Computed values

DFT-r2SCAN gives IrBa2N6 (space group Fm-3m, #225) (in the unit cell of Ba2IrO6) (remark: doubtful) an average distance from the N site to its first coordination shell of 1.936 Å.

DFT-r2SCAN predicts that TiZr4N5 (space group C2/m, #12) has an average distance from the N site to its first coordination shell of 2.226 Å.